magnesium on the Ru sublattice at the Σ3 (112)[1-10] symmetric tilt grain boundary in RuAl with the CsCl structure, areal solute density 4.59 atoms/nm² by DFT (r2SCAN) (remark: the solute changed the boundary's structure) => shortest Mg-Al contact 2.57 Å, shortest Mg-Ru contact 2.59 Å, Bader charge on the magnesium solute 1.58 e, change in grain boundary normal expansion with respect to the clean boundary 0.09 Å